Simulation summary

1. Sn3O4 [P2_1/c]: LDA atomic volume 15.8 A^3/atom